crystal	case	theory	remark	shortest bond from adsorbate O to surface Sn [Å]	shortest hydrogen bond (O-H···O, from the adsorbate's H to the acceptor) [Å]	largest change in O-H bond length on adsorption [Å]	largest change in O-O bond length on adsorption [Å]
H2O2 + bare rutile SnO2(110) system	associative (non-dissociative) adsorption at 0.78 nm⁻²	r²SCAN+rVV10	at best metastable, as a reacted form is lower in r2SCAN+rVV10	2.22	1.65	0.052	0.008